Computed values

Crystal & Space group & Theory & Result \\
\hline
ordered W$_{0.75}$Mo$_{0.25}$ & Immm, #71 & r2SCAN & u$_{rms}$(W) along a at 298 K 0.046 Å; r.m.s. amplitude of vibration of tungsten parallel to the b axis at 298 K 0.046 Å; 298 K rms displacement ⟨u_c²⟩^(1/2) of tungsten atoms 0.047 Å; u$_{rms}$(Mo) along a at 298 K 0.047 Å; r.m.s. amplitude of vibration of molybdenum parallel to the b axis at 298 K 0.048 Å; 298 K rms displacement ⟨u_c²⟩^(1/2) of molybdenum atoms 0.048 Å \\
X1-Nd$_{2}$SiO$_{5}$ & - & r2SCAN & u$_{rms}$(O) along a at 298 K 0.085 Å; r.m.s. amplitude of vibration of oxygen parallel to the b axis at 298 K 0.090 Å; 298 K rms displacement ⟨u_c²⟩^(1/2) of oxygen atoms 0.084 Å \\
InBS$_{2}$ & R-3m, #166 & r2SCAN & 298 K rms displacement ⟨u_c²⟩^(1/2) of indium atoms 0.232 Å; rms thermal displacement of In atoms normal to the c axis at 298 K 0.175 Å; 298 K rms displacement ⟨u_c²⟩^(1/2) of boron atoms 0.129 Å; rms thermal displacement of B atoms normal to the c axis at 298 K 0.114 Å; 298 K rms displacement ⟨u_c²⟩^(1/2) of sulfur atoms 0.134 Å; rms thermal displacement of S atoms normal to the c axis at 298 K 0.121 Å \\
K$_{2}$Zn$_{3}$O$_{4}$ & C2/c, #15 & r2SCAN & u$_{rms}$(O) along a at 298 K 0.104 Å; r.m.s. amplitude of vibration of oxygen parallel to the b axis at 298 K 0.101 Å; 298 K rms displacement ⟨u_c²⟩^(1/2) of oxygen atoms 0.093 Å \\
Li$_{4}$TiO$_{4}$ & Cmcm, #63 & r2SCAN & u$_{rms}$(O) along a at 298 K 0.088 Å; r.m.s. amplitude of vibration of oxygen parallel to the b axis at 298 K 0.087 Å; 298 K rms displacement ⟨u_c²⟩^(1/2) of oxygen atoms 0.082 Å \\
LaAgOTe & P4/nmm, #129 & r2SCAN & 298 K rms displacement ⟨u_c²⟩^(1/2) of tellurium atoms 0.098 Å; rms thermal displacement of Te atoms normal to the c axis at 298 K 0.101 Å \\
Al$_{2}$Ge$_{2}$O$_{7}$ & C2/c, #15 & r2SCAN & u$_{rms}$(O) along a at 298 K 0.086 Å; r.m.s. amplitude of vibration of oxygen parallel to the b axis at 298 K 0.082 Å; 298 K rms displacement ⟨u_c²⟩^(1/2) of oxygen atoms 0.089 Å \\
BiGaCr$_{2}$S$_{6}$ & P2$_{1}$/m, #11 & r2SCAN & u$_{rms}$(Bi) along a at 298 K 0.105 Å; r.m.s. amplitude of vibration of bismuth parallel to the b axis at 298 K 0.094 Å; 298 K rms displacement ⟨u_c²⟩^(1/2) of bismuth atoms 0.138 Å; u$_{rms}$(Ga) along a at 298 K 0.113 Å; r.m.s. amplitude of vibration of gallium parallel to the b axis at 298 K 0.085 Å; 298 K rms displacement ⟨u_c²⟩^(1/2) of gallium atoms 0.087 Å \\
Ag$_{2}$GaS$_{3}$ & Cc, #9 & r2SCAN & u$_{rms}$(S) along a at 298 K 0.132 Å; r.m.s. amplitude of vibration of sulfur parallel to the b axis at 298 K 0.125 Å; 298 K rms displacement ⟨u_c²⟩^(1/2) of sulfur atoms 0.129 Å \\
EuDy$_{2}$S$_{4}$ & Pnma, #62 & r2SCAN & u$_{rms}$(S) along a at 298 K 0.099 Å; r.m.s. amplitude of vibration of sulfur parallel to the b axis at 298 K 0.087 Å; 298 K rms displacement ⟨u_c²⟩^(1/2) of sulfur atoms 0.092 Å \\
BaIn$_{2}$F$_{8}$ & C2/m, #12 & r2SCAN & u$_{rms}$(Ba) along a at 298 K 0.090 Å; r.m.s. amplitude of vibration of barium parallel to the b axis at 298 K 0.082 Å; 298 K rms displacement ⟨u_c²⟩^(1/2) of barium atoms 0.083 Å; u$_{rms}$(In) along a at 298 K 0.070 Å; r.m.s. amplitude of vibration of indium parallel to the b axis at 298 K 0.075 Å; 298 K rms displacement ⟨u_c²⟩^(1/2) of indium atoms 0.070 Å \\
Sc2GeO5 & C2/c & r2SCAN & u$_{rms}$(O) along a at 298 K 0.085 Å; r.m.s. amplitude of vibration of oxygen parallel to the b axis at 298 K 0.079 Å; 298 K rms displacement ⟨u_c²⟩^(1/2) of oxygen atoms 0.077 Å \\